Computed values

## HfTi₂Al₄ (#139)
DFT (r2SCAN) results
ΔH_f: -0.44 eV atom⁻¹

## Ca₃ZnN₂O (#123)
WC results
remark: doubtful: it includes the strain energy of another functional's geometry
ΔH_f: -1.41 eV atom⁻¹

## In₅P₃AsSb (#8)
revTPSS results
remark: doubtful: it includes the strain energy of another functional's geometry
ΔH_f: -0.12 eV atom⁻¹

## CdHg₂MgS₄ (#8)
MACE-MPA-0 (machine-learned potential) results
ΔH_f: -0.58 eV atom⁻¹

## Na₂Li₂PtO₄ (#12)
DFT (PBEsol) results
ΔH_f: -1.41 eV atom⁻¹

## LaYAg2 (Amm2)
hybrid DFT (HSE06) results
remark: doubtful: it includes the strain energy of another functional's geometry
ΔH_f: -0.27 eV atom⁻¹

## CsNa₂YCl₆ (#146)
DFT-LDA results
ΔH_f: -2.23 eV atom⁻¹

## V₂CuRuNi₂Ga₂ (#21)
PET-OMat-S (machine-learned potential) results
ΔH_f: -0.23 eV atom⁻¹